Computed values

Formula & Space group & System & Method & Remark & Result \\
\hline
zinc-blende GaAs & F-43m & Ga on As's site, net spin 0 μB at charge 0 and 1 μB at charge -1 & r²SCAN & the spin is unsure; this method missed its lab check & acceptor ionization energy (0/-) 0.25 eV; (0/-) charge transition level below the CBM 0.71 eV \\
zinc-blende cadmium telluride & F-43m, no. 216 & Ru atom occupying a Cd lattice site (Ru$_\text{Cd}$), total magnetization (μB): 3 for q = +1, 4 for q = 0, metastable minimum for q = +1 & HSE & a lower electronic state was found & (+/0) charge transition level above the VBM 0.15 eV; donor ionization energy (+/0) 1.36 eV \\
α-quartz silica & - & As–C complex (As$_\text{Si}$–C$_\text{O}$), total magnetization (μB): 2 for q = +3, 1 for q = +2, metastable minimum for q = +2 & HISS & it has rearranged away from the named sites; one charge is never the lowest (negative U); the same atoms are lower as another defect; the spin is unsure; the pair isn't bound at some charges; an unsure charge correction; this method missed its lab check & (3+/2+) charge transition level above the VBM 1.52 eV; (3+/2+) charge transition level below the CBM 7.45 eV \\
hexagonal lanthana & P-3m1, no. 164 & N atom occupying an O lattice site (N$_\text{O}$), total magnetization (μB): 1 for q = +6, 0 for q = +5, metastable minimum for q = +5 & DD-r2SCAN & it has rearranged away from the named sites; one charge is never the lowest (negative U); an unsure charge correction; the host itself traps this carrier about as well & (6+/5+) charge transition level above the VBM 0.82 eV; (6+/5+) charge transition level below the CBM 5.21 eV \\